Compound & Space group & Case & Functional & Remark & ⁹¹Zr principal hyperfine coupling constant of smallest magnitude [MHz] & ⁹¹Zr principal hyperfine coupling constant of intermediate magnitude [MHz] & Largest-magnitude principal value of the ⁹¹Zr hyperfine tensor [MHz] \\
\hline
monoclinic ZrO$_2$ & P2$_1$/c, no. 14 & platinum-on-zirconium substitution (Pt$_{Zr}$), charge -1, spin 1/2, about C1 symmetry, nucleus: Zr with 7 O at 1.99 to 2.32 Å, 3.97 Å from the atom with the most spin & HSE06 & hardly checked against measurements for such a metal; this charge is never the stable one; the isotropic part is numerically unsure by about 3 MHz; the isotropic part lacks core polarization & -2.72 & -3.90 & -7.15 \\